First-principles data

Crystal & System & Method & Remark & Energy of the crystal that it was cut from relative to the bulk α (corundum, R-3c) phase [meV per cation] \\
\hline
a free-standing (-201) film of 2 cation layers cut from θ (C2/m) Al2O3 & indexed on a 11.8 × 2.9 × 5.6 Å cell, bare & one-shot HSE06 on r²SCAN+rVV10 orbitals and geometries & not checked against measurements & 45.1 \\